PBEsol predicts that wurtzite Al0.75Sc0.25N co-doped with Ca on 2.08% of cation sites and O on 2.08% of anion sites (fully relaxed, single Al35Sc12CaN47O SQS, single domain) (remark: the same calculation in r2SCAN+rVV10 missed its lab check) has a d33 piezoelectric coefficient of 19.7 pm/V, a d31 piezoelectric coefficient of -7.3 pm/V, a d15 piezoelectric coefficient of -3.3 pm/V and a substrate-clamped piezoelectric response d33,f along c of 11.12 pm/V.

LAK on r²SCAN geometries gives a Ga atom (bonded to 4 O; 2.51 Å from the defect) at interstitial H (charge +1; as a hydroxyl; nearest metals Ga at 2.5 Å, Ga at 2.5 Å, Zn at 2.6 Å, In at 2.9 Å and In at 3.2 Å) in amorphous InGaZnO4 of low density (4.75 g/cm³) (remark: such values missed their lab check; a learned potential made the glass; the structure isn't a minimum in HSE06) a nuclear quadrupole coupling constant C_Q of ⁷¹Ga of 16.3 MHz.

r²SCAN+rVV10 predicts that the reaction WF6 → WF5* + F* (opening one of the surface's Si-O bonds) on model SiOCH: methylated a-SiO2, 2.8 Si-CH3 nm⁻², 1.4 OH nm⁻² (in-plane cell area 1.45 nm²) (remark: this method missed its lab check on barriers; one patch of a glass that a learned potential made; the slab may have a lower form) has an energy barrier with respect to the adsorbed state of 0.98 eV and a transition-state energy referenced to the reactants at infinite separation of 0.46 eV.

r²SCAN with HSE06 band edges predicts that As on O's site in Cu2O in Pn-3m (in the growth that favours it most, with chemical potentials relative to the elements of -0.83 eV for As and -1.57 eV for O) (remark: not converged with the cell's size; not checked against measurements) has a defect formation energy at the valence band maximum (q = 0) of 2.39 eV, a defect formation energy at the valence band maximum (q = -1) of 3.68 eV and a defect formation energy at mid-gap of 2.39 eV.

HSE06 on r²SCAN geometries gives an In atom (neighbours O at 2.08, 2.11, 2.18, 2.18 and 2.35 Å; H at 2.00 Å; nearest metal Ga at 3.08 Å; 2.0 Å from the defect) at an O vacancy holding two H (charge +1; as two H on metals; the missing O was bonded to 1 In and 3 Ga; nearest metals Ga at 2.1 Å, Ga at 2.3 Å, In at 2.3 Å, Ga at 2.9 Å and In at 3.6 Å) in amorphous In-Ga oxide (In:Ga = 1:5) (remark: a learned potential made the glass; the structure isn't a minimum in HSE06; this form is never the stable one in HSE06) an atomic s spin population ρ_s in the PAW sphere of 0.001 electrons, a p contribution to the atom's net spin in its projector augmented-wave (PAW) sphere of 0.001 electrons and a l = 2 spin population in the atom's PAW augmentation sphere of 0.001 electrons.

PBE0-D3(BJ) gives the gas-phase reaction Hf(MeCp)2Me(OMe) + NH3 → Hf(MeCp)2(NH2)(OMe) + CH4 a magnitude of the imaginary frequency at the transition state of 1308 cm^-1, a TS N-H bond distance (cleaving bond) of 1.318 Å, a TS Hf-C bond distance (cleaving bond) of 2.568 Å, an internuclear distance of the partially formed C-H bond in the activated complex of 1.381 Å and an internuclear distance of the partially formed Hf-N bond in the activated complex of 2.303 Å.

RPBE//rev-vdW-DF2 predicts that the reaction Al(EtCp)Cl* → AlCl* + (EtCp)* on Al-terminated RuAl(100) (remark: no saddle, and the path may rise further) has an energy barrier of the proposed pathway from the adsorbed reactant of 0.45 eV.

HSE06 + transition-state theory with r²SCAN prefactors predicts that an O vacancy holding one H in amorphous In-Ga oxide (In:Ga = 2:1) (mean over sites) (remark: a learned potential made the glass; not checked against measurements; in r2SCAN it would probably ionise first at some sites) has a log10(k/s⁻¹) of the lowest-barrier metal-to-metal H hop at 100 °C, q = +1 of -10.0, a log10(k/s⁻¹) of the lowest-barrier metal-to-metal H hop at 250 °C, q = +1 of -3.3 and a log10(k/s⁻¹) of the lowest-barrier metal-to-metal H hop at 400 °C, q = +1 of 0.5.

DD-PBE0 on HSE06 geometries gives interstitial Au in monoclinic HfO2 in P21/c (charge +2, spin 1/2, about Ci symmetry, nucleus: Hf with 7 O at 2.02 to 2.26 Å and 1 Au at 2.61 Å, 2.61 Å from the atom with the most spin, mean of 2 alike) (remark: hardly checked against measurements for such a metal; this charge is never the stable one; the isotropic part lacks core polarization) an A_iso(¹⁷⁷Hf) of -8.61 MHz and a dipolar ¹⁷⁷Hf hyperfine coupling constant T (A∥ = a_iso + 2T) of -0.57 MHz.

ωB97M-V/SMD//B3LYP-D4 gives the F⁻-mediated aqueous-phase reaction of H2O with the silicon cluster model SiH2(SiH3)-SiH3 that breaks the Si–Si bond (3 more waters included explicitly, 1 mol dm⁻³ etchant, proceeds directly with no adduct) (remark: this method missed its lab check; no saddle was found, so a constrained structure stands in for it) an electronic energy of the first transition state relative to the separated reactants (Si-O forms, Si-Si breaks and H transfer) of 63.2 kJ/mol.

rev-vdW-DF2 gives the reaction MoF6(g) + 6 Zn(C2H5)2(g) → Mo(s) + 6 Zn(C2H5)F(g) + 6 C2H4(g) + 3 H2(g) (remark: this method missed its lab check, putting depositions too far uphill) a reaction energy without zero-point or thermal corrections of 3.68 eV, a free energy change of the reaction at 200 °C, 1 bar of each gas of -2.54 eV, a free energy change of the reaction at 300 °C, 1 bar of each gas of -3.65 eV and a free energy change of the reaction at 400 °C, 1 bar of each gas of -4.75 eV.

transition-state theory on r²SCAN+rVV10 predicts that one HF molecule in borophosphosilicate glass (BPSG) with 3 B and 2 P atoms per 14 Si atoms (Si28B6P4O75 cell) (at the bottleneck in one glass model, encircled by 5 Si, 1 B, 1 P and 7 O atoms, centred 2.23 Å from the closest atom of the undistorted host, tightest contact 1.66 Å from guest H to host O) (remark: not checked against measurements; the glass is a bond-switching model; may hold only below about 10^1 Pa; for the intact gas, which may also react with the glass; uncertain by an order of magnitude or more; a real film may be far more permeable) has a log10 permeability coefficient (mol m⁻¹ s⁻¹ Pa⁻¹) for that cell at 25 °C, dilute gas of -13.3.

PBEsol at r²SCAN's lattice predicts that interstitial N next to interstitial N in 4H-SiC in P63mc (4H polytype, charge 0, C1 symmetry, local vibrational mode: the 2nd highest of 5 found about its light atoms, shared by the defect's N and N) has a ν_harm of 1239 cm^-1.

r²SCAN-D4//ωB97X-D3(BJ) gives the gas-phase dissociative ionization e⁻ + Sn(nBu)Cl3 → Sn(nBu)Cl2⁺ + Cl + 2 e⁻ (remark: not checked against measurements) a 0 K thermochemical threshold energy of 11.03 eV.

B2GP-PLYP-D3(BJ)//ωB97X-D3(BJ) gives gaseous As(NMe2) (name: (dimethylamido)arsenic) (remark: not checked against measurements; a ground state's spin is unsure; spin-contaminated) a first vertical ionization energy of 7.15 eV and an AIE of 6.84 eV.

transition-state theory on r²SCAN+rVV10 (no better than guessing on published processes) predicts that the initial uptake of (cyclopentadienyl)trimethoxohafnium after the inhibitor acetic acid (100 Pa; a full layer wherever it stays) on pair of bare W(110) and, as its reference, amorphous SiO2 with 4.1 OH/nm² (precursor pressure at the surface 10 Pa) (remark: this method missed its lab check on sticking probabilities; first steps on ideal surfaces, not a film's selectivity; one patch of a glass that a learned potential made; the slab has a lower form; this approach missed its lab check on selectivity; uptake on SiO2 may be too low; uptake on W(110) is rough) has a log10 of the W(110)/SiO2 uptake rate ratio at 150 °C of -30.9 and a log10 of the W(110)/SiO2 uptake rate ratio at 250 °C of -25.2.

HSE06 (relaxed in HSE06) predicts that F_O in amorphous Ga-Zn oxide (Ga:Zn = 1:2) (fourfold O site in the pristine host with Ga at 1.89 Å and Zn at 1.96, 2.01 and 2.02 Å, E_F = E_C, ½F2 and ½O2 as references) (remark: a learned potential made the glass; not checked against measurements; one site in one model; the ion has left its site, so it's more like an interstitial near a neutral vacancy) has a ΔE_f (charge -1) of 0.27 eV.

ωB97M-V//ωB97X-D3(BJ) gives the gas-phase dissociation MgCl(OEt)⁻ → Mg(OEt)⁻ + Cl (remark: not checked against measurements) a 0 K dissociation energy of 4.20 eV.

r2SCAN predicts that a Ga atom (bonded to 4 O; 2.72 Å from the defect) at interstitial H (charge -1; as H on metal; nearest metals Ga at 1.6 Å, Ga at 2.0 Å, Ga at 2.7 Å, Ga at 2.8 Å and Ga at 3.2 Å) in amorphous Ga2O3 (remark: not checked against measurements; a learned potential made the glass; usually not the lowest form at this charge; without the cell's charged background, about 0.2 eV higher per unit of positive charge; with the core hole its sign may differ) has an initial-state Ga 1s core-level shift (CLS) from the mean Ga binding energy in the defect-free film of -0.06 eV and a Ga 1s BE shift (initial state only, same atom, defective minus pristine) of -0.24 eV.

ωB97M-V//ωB97X-D3(BJ) predicts that gaseous BCl2(OtBu) (name: (tert-butoxy)dichloroborane) has an E(cation//cation) − E(cation//neutral) of -0.74 eV.

HSE06-D3(BJ)//r²SCAN+rVV10 predicts that the reaction O-H* + HfCl4 → O-HfCl3* + HCl at a full inhibitor layer of bis(dimethylamino)dimethylsilane (bound by SiMe2(NMe2)2 + H* → SiC4H12N* + C2H7N; 2.0 per nm²), less one molecule per cell, on non-crystalline TiO2 with 4.1 surface OH groups per square nanometer (in-plane cell area 1.46 nm²) (remark: not checked against measurements; one patch of a glass that a learned potential made) has a reaction energy from the separated reactants to the separated products of -1.08 eV.

ωB97X-D3(BJ) predicts that gaseous FeCl⁺ (quintet, cation of: iron monochloride) has a r(Fe-Cl) of 2.049 Å.

HSE06 predicts that a pair made of B at the In position and interstitial H in zinc-blende InP in F-43m, No. 216 (most stable configuration of each charge state) has a CTL (+1/-1) referenced to the valence band edge, cell volume changed hydrostatically by -1.5% of 1.000 eV, a CTL (+1/-1) referenced to the valence band edge, cell volume changed hydrostatically by +1.5% of 1.062 eV, an ε(+1/-1) − E_VBM at -2% (001) biaxial strain, lowest-energy orientation of 0.922 eV, an ε(+1/-1) − E_VBM at +2% (001) biaxial strain, lowest-energy orientation of 0.946 eV, a defect level E(+1/-1) − E_v in the most stable orientation, uniaxially stressed along [110] to -1% strain of 0.971 eV and a defect level E(+1/-1) − E_v in the most stable orientation, uniaxially stressed along [110] to +1% strain of 1.010 eV.

LAK on r²SCAN geometries predicts that a Zn atom (neighbours O at 1.95, 1.95, 2.13 and 2.28 Å; nearest metal Zn at 2.93 Å; 2.0 Å from the defect) at an O vacancy (charge +1; the missing O was bonded to 1 In, 1 Ga and 1 Zn; nearest metals In at 1.9 Å, Zn at 2.0 Å, Ga at 2.7 Å, Zn at 3.4 Å and Ga at 3.5 Å) in amorphous In-Ga-Zn oxide (In:Ga:Zn = 1:2:1) (remark: a learned potential made the glass; it may ionize in a larger cell; this form is never the stable one in HSE06) has an atomic s spin population ρ_s in the PAW sphere of 0.032 electrons, a p contribution to the atom's net spin in its projector augmented-wave (PAW) sphere of 0.024 electrons and a l = 2 spin population in the atom's PAW augmentation sphere of 0.005 electrons.